Calculated properties

According to r2SCAN, the (001) surface of B20 rhodium germanide (12.1 Å film) has a density of states within about 0.2 eV of the Fermi energy of 0.514 states/eV per atom.
According to r2SCAN, the (110) surface of LaNiSi (I4₁md) (7.3 Å film) has a density of states within about 0.2 eV of the Fermi energy of 0.636 states/eV per atom.
At the r2SCAN level, a (111)-cut slab of indium (about 8 Å thick, with Nb for the outermost In) (remark: doubtful) shows a density of states within about 0.2 eV of the Fermi energy of 1.301 states/eV per atom.
According to r2SCAN, the (010) surface of barium pernitride (C2/c) (8.7 Å film) has a density of states within about 0.2 eV of the Fermi energy of 0.546 states/eV per atom.
At the PBEsol level, the (110) surface of CoNi₂Cu₃ (Pmmm) (6.2 Å film) shows a density of states within about 0.2 eV of the Fermi energy of 0.966 states/eV per atom, a spin polarization near EF of -63.42 % and a largest local spin magnetic moment μ_spin of 1.796 Bohr magnetons.
At the r2SCAN level, the (110) surface of Ta₃Mo₃N₄ (P4mm) (8.6 Å film) shows a density of states within about 0.2 eV of the Fermi energy of 0.541 states/eV per atom.
According to PBE, a (110)-cut slab of AuCu (about 10 Å thick) (remark: doubtful) has a density of states within about 0.2 eV of the Fermi energy of 0.366 states/eV per atom.
According to PBE, the (001) surface of face-centered cubic platinum (7.9 Å film) has a density of states within about 0.2 eV of the Fermi energy of 1.896 states/eV per atom.
According to PBEsol, the (110) surface of CoCuAl (F4̄3m) (3.9 Å film) has a density of states within about 0.2 eV of the Fermi energy of 1.011 states/eV per atom, a spin polarization near EF of -49.30 % and a largest local spin magnetic moment μ_spin of 1.060 Bohr magnetons.
At the PBEsol level, a (100)-cut slab of MnFeB₂ (about 7 Å thick (on the ordered crystal's own axes), with Os for the outermost Fe) shows a density of states within about 0.2 eV of the Fermi energy of 0.452 states/eV per atom, a spin polarization near EF of -55.53 % and a largest local spin magnetic moment μ_spin of 2.549 Bohr magnetons.
At the PBEsol level, a (101)-cut slab of Al₂Cu (about 8 Å thick) (remark: doubtful) shows a density of states within about 0.2 eV of the Fermi energy of 0.364 states/eV per atom.
At the PBEsol level, the (110) surface of CaC2-type gadolinium dicarbide (13.0 Å film) (remark: not the ground state) shows a density of states within about 0.2 eV of the Fermi energy of 0.347 states/eV per atom, a spin polarization near EF of -30.26 % and a largest local spin magnetic moment μ_spin of 6.745 Bohr magnetons.
At the optB86b-vdW level, a (001)-cut slab of Ta₂NbGe₆ (about 14 Å thick ({0001} on the underlying hexagonal axes), with W for the outermost Ta) shows a density of states within about 0.2 eV of the Fermi energy of 0.532 states/eV per atom.
According to LDA (VWN), the (110) surface of zinc-blende GaBi (F-43m) (11.2 Å film) (remark: doubtful) has a density of states within about 0.2 eV of the Fermi energy of 0.058 states/eV per atom.
At the PBE level, LaI (P63/mmc) shows a density of states within about 0.2 eV of the Fermi energy of 0.605 states/eV per atom and an average vF of 3.492 10⁵ m/s.
At the PBEsol level, the (100) surface of tin antimonide (Pmna) (12.0 Å film) (remark: doubtful) shows a density of states within about 0.2 eV of the Fermi energy of 0.431 states/eV per atom.
According to LDA, a 2D form of MoReS₄ (Cm) (1 layer) has a density of states within about 0.2 eV of the Fermi energy of 0.503 states/eV per atom.
At the optB88-vdW level, the (010) surface of ordered Ta₀.₅Nb₀.₅As₀.₅P₀.₅ (Imm2) (6.9 Å film) shows a density of states within about 0.2 eV of the Fermi energy of 0.520 states/eV per atom.
According to PW91, the (11-20) surface of MoRuN2 (P63/mmc) (5.8 Å film) has a density of states within about 0.2 eV of the Fermi energy of 0.628 states/eV per atom.
At the LDA (VWN) level, the (101̄0) surface of α-magnesium (16.5 Å film) shows a density of states within about 0.2 eV of the Fermi energy of 0.497 states/eV per atom.
At the PBEsol level, rock salt cadmium selenide (remark: doubtful) shows a density of states within about 0.2 eV of the Fermi energy of 0.207 states/eV per atom.
According to PBEsol, the (001) surface of rock-salt ZrC (Fm-3m) (14.0 Å film) has a density of states within about 0.2 eV of the Fermi energy of 0.163 states/eV per atom.
According to LDA, a 2D form of ReSSe (P3̄m1) (4 layers) has a density of states within about 0.2 eV of the Fermi energy of 0.652 states/eV per atom.
At the PBE level, the (112̄0) surface of HfMoN₂ (P6̄m2) (5.5 Å film) shows a density of states within about 0.2 eV of the Fermi energy of 0.255 states/eV per atom.
According to optB88-vdW, the (100) surface of Mo₄Re (C2/m) (6.4 Å film) has a density of states within about 0.2 eV of the Fermi energy of 1.217 states/eV per atom.
At the LDA level, D022 TaPd₃ (I4/mmm) shows a density of states within about 0.2 eV of the Fermi energy of 0.381 states/eV per atom and an average vF of 5.117 10⁵ m/s.
According to PBEsol, the (101̄0) surface of ZnNiTe₂ (P3̄m1) (11.0 Å film) has a density of states within about 0.2 eV of the Fermi energy of 0.642 states/eV per atom.
According to PBEsol, the (101) surface of cupric oxide (P4₂/mmc) (5.0 Å film) has a density of states within about 0.2 eV of the Fermi energy of 0.654 states/eV per atom.
At the PBEsol level, a (100) film of NbAl3 (about 8 Å thick) shows a density of states within about 0.2 eV of the Fermi energy of 0.599 states/eV per atom.
At the PBE level, the (0001) surface of CuZn₃ (P6₃/mmc) (4.3 Å film) shows a density of states within about 0.2 eV of the Fermi energy of 0.440 states/eV per atom.
At the PBEsol level, the (110) surface of Co2ZnSn (P4/mmm) (6.4 Å film) shows a density of states within about 0.2 eV of the Fermi energy of 1.065 states/eV per atom.
According to PBE+D3(BJ), the (100) surface of Li₂Mg (Cmcm) (4.9 Å film) has a density of states within about 0.2 eV of the Fermi energy of 0.520 states/eV per atom.